Computed values

compound & symmetry & case & theory & remark & result \\
\hline
oxygen interstitial (O_i) in amorphous In-Zn oxide with In:Zn = 5:1 & - & local structure when q = 0: peroxide unit, O–Zn/O–In = 1.95/2.36 Å for one O and 2.12/2.15 Å for the other & HSE06 (relaxed in HSE06) & a learned potential made the glass; not checked against measurements, and a related check on crystals missed; the RPA puts such levels lower in energy; one site in one model & (0/2-) defect level below the bottom of the conduction band 0.34 eV \\
gas-phase dissociation TiCpBr → TiBr + Cp & - & - & PBE0-D3(BJ)//ωB97X-D3(BJ) & not checked against measurements & D_0 4.55 eV \\
hydrogenated amorphous silicon carbon nitride (SiCN:H) with 39 at.% H (model composition Si36N22C28H54) & - & reaction Si-N + NH3 → Si-NH2 + H-N of one molecule with one Si-N bond, one representative 1.77 Å bond, attacked Si coordinated by 1 N and 3 C, leaving N by 3 Si at 113° and 119° to that bond & rev-vdW-DF2 on r2SCAN+rVV10 geometries & barely checked against measurements; the glass is a bond-switching model; probably about 0.2 eV too low, to judge by coupled cluster on molecules & saddle-point energy (isolated molecule + pristine glass taken as zero) 1.76 eV; Ea (from the molecule's lowest state next to the bond) 2.17 eV \\
ordered Hf0.5Zr0.5O2 & No. 7 & Si-for-Hf substitution next to a N-for-O substitution, atomically ordered alloy, global-minimum geometry for each charge state q & HSE06 & not checked against measurements & hydrostatic strain-induced shift in formation energy for charge state q = +3 at ΔV/V = -1.5%, with EF at the valence band maximum -39 meV; hydrostatic strain-induced shift in formation energy for charge state q = +3 at ΔV/V = +1.5%, with EF at the valence band maximum 10 meV; formation enthalpy change of the defect in charge state +3 with -2% equibiaxial strain in the (001) plane, Fermi energy at the valence-band edge 64 meV; formation enthalpy change of the defect in charge state +3 with +2% equibiaxial strain in the (001) plane, Fermi energy at the valence-band edge -201 meV; ΔEf (q = +3, EF = E_VBM) at -1% strain under uniaxial stress along [100] 26 meV; ΔEf (q = +3, EF = E_VBM) at +1% strain under uniaxial stress along [100] -31 meV \\
gaseous GaMe2(CF3) & - & name: dimethyl(trifluoromethyl)gallium & ωB97X-D3(BJ) & - & ZPE correction 2.320 eV \\
amorphous SiO2 with 4.1 OH per nm² & - & reaction O-[C4H12NSi]* + Hf(MeCp)2Me(OMe) → O-Hf(MeCp)2(OMe)* + [C4H12NSi]Me (Hf(MeCp)2Me(OMe) = methoxo(methyl)bis(methylcyclopentadienyl)hafnium) at a full inhibitor layer of bis(dimethylamino)dimethylsilane (bound by SiMe2(NMe2)2 + H* → SiC4H12N* + C2H7N; 2.1 per nm²), less one molecule per cell,, 1.45 nm² cell, gas at 10 Pa & transition-state theory on optB88-vdW//r2SCAN+rVV10 & not checked against measurements; a higher saddle may lie on the way; from a constrained structure, not a true saddle; one patch of a glass that a learned potential made; the reference layer relaxed to a lower form; the slab has a lower form; with estimated vibrations & log10 k_fwd (k_fwd in s⁻¹, adsorbed reactant) at 250 °C -18.0 \\
reaction 7/2 [Al(N(CH3)2)3]2(g) + 3 [CuCl]3(g) → Cu9Al4(s) + 3 AlCl3(g) + 21 CH3NCH2(g) + 21/2 H2(g) & - & - & rev-vdW-DF2 & this method missed its lab check, putting depositions too far uphill & reaction energy (electronic) 23.19 eV; free energy change of the reaction at 200 °C, 1 bar of each gas -1.40 eV; free energy change of the reaction at 300 °C, 1 bar of each gas -5.70 eV; free energy change of the reaction at 400 °C, 1 bar of each gas -10.02 eV \\
C2/m β-Ga2O3 with 4.17% Si-for-Ga substitution (1.6×10²¹ dopants per cm³) & - & periodic neutral impurity centers of C1h symmetry, 4 O in the first coordination shell, pristine r2SCAN lattice vectors, non-SOC calculation & r2SCAN & not checked against measurements & scattering potential of the dopant for conduction electrons (product of cell volume and r.m.s. matrix element, wave vector change 0.67 Å⁻¹, 1.21 eV from the band edge) 34 eV Å³ \\
an isolated pair of neutral Li and Co atoms & - & lowest electronic state found, relative to the separate atoms & scalar-relativistic r2SCAN & not checked against measurements; r2SCAN's free Co atom has a configuration that isn't the lowest in CCSD(T) & interaction potential at an internuclear distance of 1.1 Å 7.488 eV; interaction potential at an internuclear distance of 1.2 Å 4.670 eV; interaction potential at an internuclear distance of 1.3 Å 2.918 eV; interaction potential at an internuclear distance of 1.4 Å 1.710 eV; interaction potential at an internuclear distance of 1.5 Å 0.787 eV; interaction potential at an internuclear distance of 1.6 Å 0.065 eV \\
(Zn, Si)-codoped w-GaN with Zn on 4.17% and Si on 4.17% of cation sites & - & zero pressure, one Ga44Zn2Si2N48 SQS, single-domain state & PBEsol & not checked against measurements & e33 0.75 C m⁻²; e31 -0.43 C m⁻²; e15 -0.29 C m⁻²; effective piezoelectric stress coefficient e31,f of a clamped film -0.62 C m⁻² \\
amorphous In-Ga-Zn oxide (In:Ga:Zn = 1:4:1) & - & Ga atom (bonded to 4 O; 3.86 Å from the defect) at interstitial H (charge -1; as H on metal; nearest metals In at 1.9 Å, In at 2.0 Å, Zn at 2.8 Å, In at 2.9 Å and Ga at 3.2 Å) & LAK on r2SCAN geometries & such values missed their lab check; a learned potential made the glass; usually not the lowest form at this charge & gallium-71 quadrupolar coupling C_Q 15.7 MHz \\
formation of SiF(NH2)2(OC(O)(CH3)) and SiH3(NH2) from CH3COOH and SiF(NH2)2(NHSiH3) in water & - & solutes in molecular (undissociated) form, 1 M in pure water, implicit solvation only & r2SCAN-D4/SMD//B3LYP-D4 & checked against only a few measurements & ΔG of reaction (25 °C) -18.6 kJ/mol \\